At the DFT (r2SCAN) level, PtNiGe2 (space group Pmn21, #31) shows a lattice constant a of 3.619 Å, a lattice constant b of 5.512 Å, a lattice constant c of 6.010 Å, a density of 11.05 g/cm³, a mean distance to the nearest neighbour of 2.424 Å and a shortest distance between two atoms of 2.410 Å.

According to DFT (PBEsol), Y2Sc2InN5 (space group I4/mmm, #139) has a lattice constant a of 3.325 Å and a lattice constant c of 23.19 Å.